Simulation summary

crystal; system; functional; remark; P_min (q = -2, EF at VBM), lowest principal value of the elastic dipole tensor Pij (P > 0 for expansion) [eV]; middle eigenvalue of the elastic dipole tensor, charge state -2, EF at the valence band maximum (positive for lattice expansion) [eV]; maximum eigenvalue of the elastic dipole tensor Pij for q = -2 and EF = E_VBM (positive = expansive) [eV]
monoclinic HfO2; Nb–N defect pair (NbHf–NO), lowest formation energy configuration for each q; DD-r2SCAN; "the pair may not be bound; the supercell may bias an open shell's anisotropy; not checked against measurements"; 3.4; 5.2; 14.8